First-principles data

r2SCAN+rVV10 gives Tl3PO3S (No. 148) a calculated bandgap of 1.96 eV.
r2SCAN+U+rVV10 gives MnBr2 (Fd-3m) a mean atomic volume of 27.0 Å3/atom.
r2SCAN+rVV10 predicts that NaTaO3 (No. 161) has a mh* along the heaviest direction of 4.008 m_0, a splitting between the top two valence bands at the VBM of 0.08 eV and an electron Fermi surface complexity factor of 5.5.
HSE predicts that CuAuI2 (No. 66) has a calculated smallest direct band-gap energy Eg,dir of 2.83 eV.
HSE gives CaRuBeH6 (No. 156) a calculated bandgap of 4.11 eV.
r²SCAN predicts that LaCuTeSe (No. 11) has a net spin moment of 0.00 Bohr magnetons per atom.
r²SCAN predicts that NaSrSn2 (No. 63) has a mean atomic volume of 31.5 Å3/atom.
r²SCAN gives Na3Mg (No. 221) a ΔEf of 0.10 eV per atom.
r²SCAN gives LiIrS2 (Fd-3m) a density ρ of 6.73 g/cm³, a decomposition energy ΔEd (compound minus competing phases) of 64 meV per atom and a cohesion energy of 4.48 eV per atom.
r2SCAN+rVV10 predicts that TaI2Cl2 (Immm) has a ΔEf of -1.11 eV per atom.
GGA-PBEsol predicts that Li2PdGe (No. 216) has a density ρ of 5.97 g/cm³ and a N(EF) of 0.34 per eV per atom.
r2SCAN+rVV10 gives H3AsO3 (No. 147) a mean atomic volume of 13.1 Å3/atom.